Simulation summary

the reaction N2H4* → 2 NH2* on Ru(10-15) by optB88-vdW//rev-vdW-DF2 (remark: not checked against measurements) → reaction energy (each species adsorbed separately) -2.46 eV